DFT results

## amorphous phase of InGaZnO₄ (270 K/ps quench), O atom (bonded to 1 In and 2 Ga; 2.93 Å from the defect) at an O vacancy holding two H (charge 0; as two H on metals; the missing O was bonded to 3 Zn; nearest metals Zn at 1.6 Å, Zn at 2.1 Å, Zn at 2.3 Å, Zn at 3.1 Å and In at 3.7 Å)
r2SCAN meta-GGA results
remark: such values missed their lab check; a learned potential made the glass
¹⁷O QCC (C_Q): 4.67 MHz
quadrupole asymmetry parameter η: 0.52

## ordered Hf₀.₅Zr₀.₅O₂ (Pc, no. 7), missing hafnium atom, polar orthorhombic phase, Hf and Zr in alternate (001) planes, charge -1, spin 1/2, about C1 symmetry, nucleus: Zr with 7 O at 2.05 to 2.33 Å, 4.18 Å from the atom with the most spin
PBEsol on HSE06 geometries results
remark: the state is in doubt; the isotropic part lacks core polarization
axial hyperfine parameter b of ⁹¹Zr (defined by A∥ = a + 2b): -0.39 MHz

## boron nitride (F4̄3m, no. 216), gallium-on-boron substitution neighboring a missing boron atom, at the lowest point of the migration energy curve
r2SCAN meta-GGA results
remark: not checked against measurements
lowest diagonal component of the elastic dipole tensor in its principal axes, for charge state -3 and a Fermi level at the valence band edge (positive if it swells the crystal): 23.9 eV
intermediate principal value of the elastic dipole tensor (positive = expansive) for charge state -3, Fermi level at the VBM: 34.7 eV
highest principal component of the elastic dipole tensor, P_max (charge state -3, Fermi level at the valence band maximum, positive for expansion of the host): 38.8 eV

## the gas-phase ion-pair formation e⁻ + Ir(hfac)(C2H4)2 → Ir(C2H4)2⁺ + hfac⁻ + e⁻, hfac: hexafluoroacetylacetonato
r²SCAN-D4//ωB97X-D3(BJ) results
remark: not checked against measurements; a ground state's spin is unsure
thermodynamic energy threshold E_thr at 0 K: 7.58 eV

## 3C-SiC (F-43m) with Te on 1.56% of the C sites (7.6×10²⁰ cm⁻³), periodic array of neutral dopants, at the undoped r2SCAN lattice, no spin-orbit coupling
TASK on r²SCAN geometries results
remark: the same calculation in HSE06 missed its lab check; the Fermi level is uncertain
E_F − E_V: 2.327 eV

## gold (Fm3̄m, no. 225), under [111] uniaxial tensile stress
r2SCAN meta-GGA results
remark: past the first instability in r2SCAN
volume change at 7.5% tensile strain: 2.3 %
volume change at 10% tensile strain: 3.4 %
volume change at 12.5% tensile strain: 4.7 %
volume change at 15% tensile strain: 6.0 %
volume change at 16.7% tensile strain: 7.1 %
volume change at 17.5% tensile strain: 7.5 %

## bilayer of MoSSe (S-Mo-Se from the bottom) on MoSe2 midway between AbA BcB and AbA CaC stacking, stacking listed bottom to top, anions in uppercase, layers strained to a common in-plane lattice constant
rev-vdW-DF2 results
remark: not checked against measurements
ΔV (top vacuum − bottom vacuum): 627.9 mV

## the aqueous reaction CH3C(O)OOH + GeH2F(GeH3) → CH3COOH + GeHF(OH)(GeH3), undissociated molecules at 1 mol/L in pure water, no explicit solvent
ωB97M-V/C-PCM//B3LYP-D4 results
remark: checked against only a few measurements
ΔG at 25 °C: -370.3 kJ mol⁻¹

## amorphous In-Ga-Zn-O (In:Ga:Zn = 3:2:1), O atom (bonded to 2 In and 1 Zn; 3.83 Å from the defect) at interstitial H (charge +1; as a hydroxyl; nearest metals Ga at 2.4 Å, Zn at 2.5 Å, Ga at 3.1 Å, In at 3.2 Å and Zn at 3.7 Å)
r2SCAN meta-GGA results
remark: such values missed their lab check; a learned potential made the glass
¹⁷O QCC (C_Q): 6.13 MHz
quadrupole asymmetry parameter η: 0.65

## H-terminated Si(100)-(2×1), one H per dimer atom, etch step Cl2(g) → Cl (on a further Si) + Cl (on the site's own Si and its neighbour Si), with the surface's Si-Si (the named bond) parted (the first reaction of Cl2 near the Si-Si dimer bond of (*Si)2(*SiH)SiCl), 1.18 nm² surface cell
r²SCAN+rVV10 results
remark: this method missed its lab check on barriers; another bond may react more easily
activation barrier relative to the adsorbed state: 0.39 eV
energy of the transition state relative to the isolated reactants: 0.12 eV
activation energy of the reverse reaction: 1.79 eV
overall barrier (largest rise from any state to a later one): 0.39 eV

## a-InGaO (In:Ga = 1:5), O atom (bonded to 3 Ga; 2.81 Å from the defect) (the higher in coupling of 2 such) at interstitial H (charge +1; as a hydroxyl; nearest metals Ga at 2.5 Å, Ga at 2.5 Å, Ga at 2.7 Å, Ga at 2.8 Å and Ga at 3.1 Å)
HSE06 on r²SCAN geometries results
remark: such values missed their lab check; a learned potential made the glass
¹⁷O QCC (C_Q): 6.06 MHz

## Na_i in CDO (SiCOH), CH3/Si = 2/3, q = 0 e, averaged over the simulation cells
r2SCAN meta-GGA results
remark: the glass is a bond-switching model; charge or spin leaves the guest in some cells
Bader charge on the sodium (Na) atom at the migration transition state: 0.60 e
total magnetic moment at the transition state of migration: 1 Bohr magnetons
d_NN(Na) at the migration transition state: 2.45 angstrom
transition-state strain energy of the glass matrix for migration: 0.24 eV

## hexagonal lanthanum(III) oxide (P3̄m1, no. 164), oxygen self-interstitial, minimum-energy configuration at every charge state
HSE06 hybrid DFT results
remark: not checked against measurements
formation energy relative to the unstrained crystal at -1.5% hydrostatic volume strain, defect charge 0: 164 meV
formation energy relative to the unstrained crystal at +1.5% hydrostatic volume strain, defect charge 0: -157 meV
formation energy at -2% (001) biaxial strain relative to the unstrained crystal, q = 0: 193 meV
formation energy at +2% (001) biaxial strain relative to the unstrained crystal, q = 0: -202 meV
ΔE_form (-1% strain, uniaxial stress ∥ [100], q = 0, most stable orientation): 0 meV
ΔE_form (+1% strain, uniaxial stress ∥ [100], q = 0, most stable orientation): -52 meV

## amorphous In-Zn oxide (In:Zn = 1:3), O atom (bonded to 2 In and 3 Zn; 2.70 Å from the defect) at an O vacancy (charge +2; the missing O was bonded to 2 In and 2 Zn; nearest metals In at 2.2 Å, Zn at 2.5 Å, Zn at 2.5 Å, In at 2.7 Å and In at 3.2 Å)
HSE06 on r²SCAN geometries results
remark: such values missed their lab check; a learned potential made the glass
¹⁷O QCC (C_Q): 1.63 MHz

## the gas-phase dissociative ionization e⁻ + IrOCl3 → IrOCl2⁺ + Cl + 2 e⁻
CCSD(T)//ωB97X-D3(BJ) results
remark: not checked against measurements; some of this molecule's thresholds have a large triples correction
thermodynamic energy threshold E_thr at 0 K: 11.64 eV

## 180° domain wall on (100) in ferroelectric orthorhombic Pca2_1 ZrO₂ with Si substituted for Zr at the wall, tetragonal order parameter of equal sign on both sides, polar layers in registry, charge q = 0, defect at (0, 0, 0) referred to the nonpolar parent cell, 51 Å² of wall per defect
LDA on r²SCAN+rVV10 geometries results
remark: not checked against measurements; the defect partly reverses its neighbours; the two domains differ here, though by symmetry they shouldn't; the wall slides freely from some places; the fixed cell favours places midway through a step
E_bind (defect–wall, positive when attractive): 0.498 eV